Simulation summary

L10 NiFe (P4/mmm), +1.2% shear strain between [001] and [100] by EAM (force field) → energy relative to the unstrained structure 0.520 meV atom⁻¹, shear stress σs 1.224 GPa